DFT results

- bare (111)-oriented silver surface, ordered monolayer of the alkyne C6H10 (R-C≡CH → RCC* + ½ H2, R = butyl): rev-vdW-DF2 (remark: not checked against measurements; a small difference, which magnifies errors) reaction energy per additional molecule as coverage goes from 3.97 to 4.63 nm⁻² (negative if favourable) -0.2 eV, reaction energy per additional molecule as coverage goes from 4.63 to 5.56 nm⁻² (negative if favourable) -0.3 eV
- amorphous Ga-Zn oxide (Ga:Zn = 1:2), Zn atom (neighbours O at 1.97 and 1.97 Å; H at 1.62 Å; nearest metal Ga at 2.74 Å; 1.22 Å from the defect) at an O vacancy holding one H (charge 0; as H on metal; the missing O was bonded to 1 Ga and 2 Zn; nearest metals Zn at 1.2 Å, Ga at 1.7 Å, Zn at 2.5 Å, Zn at 3.3 Å and Ga at 3.4 Å): HSE06 on r²SCAN geometries (remark: not checked against measurements; a learned potential made the glass; it may ionize in a larger cell; the isotropic part lacks core polarization; this form is never the stable one in HSE06) ⁶⁷Zn isotropic hf coupling 50.3 MHz, ⁶⁷Zn HFC tensor principal value of least magnitude 38.0 MHz, intermediate-magnitude principal component of the zinc-67 hyperfine interaction 42.0 MHz, largest-magnitude principal value of the ⁶⁷Zn hyperfine tensor 71.0 MHz
- amorphous ternary oxide containing indium and gallium in a mole ratio of 1 to 5, Ga atom (bonded to 4 O; to 5 O without the defect; 2.24 Å from the defect) at an O vacancy holding one H (charge +1; as H on metal; the missing O was bonded to 3 Ga; nearest metals Ga at 2.0 Å, Ga at 2.1 Å, Ga at 2.2 Å, In at 3.5 Å and In at 3.7 Å): r²SCAN (remark: such values missed their lab check; a learned potential made the glass; the sign means little, as η is near 1) NQCC C_Q for Ga-71 19.5 MHz, asymmetry parameter η of the electric field gradient tensor 0.96
- wurtzite GaN, silicon-vacancy pair (Si_Ga–V_Ga), net spin 1 μB at charge +1 and 2 μB at charge 0: HSE (remark: the spin is unsure; may be a broken-symmetry spin state; the carrier changes its orbital on the way; such barriers missed their lab check, and real ones can be far lower) Marcus barrier for hole capture in charge state 0 0.08 eV
- V2AlC [P63/mmc], MAX-phase structure, in shear on (0001) along [1-100], other stresses relaxed: r²SCAN (remark: this method missed its lab check) ideal shear strength (ISS) taken as the first peak in true stress 14.5 GPa, τ_ideal/G 0.091
- cassiterite (SnO₂), manganese dopant on a tin site, charge 0, spin 3/2, about D2h symmetry, nucleus: O with 3 Sn at 2.06 to 2.08 Å, 4.62 Å from the atom with the most spin, mean of 2 alike: DD-PBE0 on HSE06 geometries isotropic ¹⁷O HFCC 0.28 MHz, anisotropic part b of the ¹⁷O hyperfine interaction (A∥ = a_iso + 2b) 0.26 MHz, eQV_zz/h at the ¹⁷O nucleus 6.82 MHz, integrated spin magnetization in the atom's Voronoi volume -0.005 electrons
- β-Si3N4(0001) with 6.0 NH2 and 6.0 NH per nm², band of the rock of NH2 bonded to Si (4 modes per cell) at the reacting site after the step Mo(CO)6 → Mo(CO)5* + CO, 1.5 nm² cell: rev-vdW-DF2 (remark: not checked against measurements; the product may have lower forms) IR band intensity per simulation cell (electric field along the surface normal) 36 km/mol
- bilayer In₂S₃ in the α-In₂Se₃ structure, fourfold sides facing inward, on the sliding path from AcBbA BcCaB to AcBbA CaAbC stacking, sites lettered from the bottom, anions in capitals: rev-vdW-DF2 (remark: not checked against measurements; a layer's own planes slip at some shifts, so it may keep its form only by symmetry; this method probably binds layers somewhat too strongly) interlayer adhesion energy 15.68 meV/Å^2
- Si₀.₅Ge₀.₅(100)-p(2×2) (clean, asymmetric-dimer model), C atom (bonded to H and 2 C; C-C 1.38 to 1.43 Å) of intact adsorbed Ru(EtCp)2, coverage 0.82 per nm²: HSE06 ΔSCF on r²SCAN+rVV10 geometries (remark: its lab check passed, but had no case like this; one random arrangement of the alloy; partly dissociated, with a bond stretched by over 18%; less sure, as electrons probably drifted into a level that the hole pulls down) EB(C 1s) (adsorbate-free surface E_vac = 0, calibrated to one experimental line) 289.17 eV
- amorphous In-Zn oxide (In:Zn = 1:2), In atom (bonded to 4 O; to 6 O without the defect; 2.81 Å from the defect) at interstitial H (charge -1; as H on metal; nearest metals Zn at 1.7 Å, In at 2.0 Å, Zn at 2.7 Å, In at 2.8 Å and Zn at 2.9 Å): HSE06 on r²SCAN geometries (remark: such values missed their lab check, which had only other elements; a learned potential made the glass; usually not the lowest form at this charge; includes a lasting rearrangement of the glass) QCC C_Q for In-115 -447 MHz
- normal Si-N bond near the interface of a nitrided SiO₂ layer on the polar faces of 4H-SiC, 1.2 Å into the 4H-SiC from interface 2, the C face, (000-1), of 4H-SiC against nitrided SiO2, total charge 0, reaction: Si-N + H2 → Si-H + H-N: HSE (remark: one path at one site in one model; not checked against measurements) ΔEIS vs. neutral site + H₂(g) 0.38 eV, apparent reaction barrier measured from the isolated neutral site and gaseous H₂ 2.12 eV, final-state energy on the reaction path, measured from the unreacted neutral site and isolated H₂ 1.35 eV
- monoclinic ZrO2 [P21/c], La on Zr's site next to a vacancy of O, charge 0, spin 1/2, on the O site with 3 Zr at a mean 2.09 Å, about C1 symmetry, nucleus: Zr with 7 O at 2.04 to 2.29 Å, 3.46 Å from the atom with the most spin: r²SCAN on HSE06 geometries (remark: hardly checked against measurements for such a metal; much of the isotropic part may be the PAW potential's error; the isotropic part is numerically unsure by about 3 MHz; the orbital term is left out, and may be large; the isotropic part lacks core polarization; in a test radical the isotropic part was over 25% off the all-electron value) isotropic ⁹¹Zr HFCC -7.61 MHz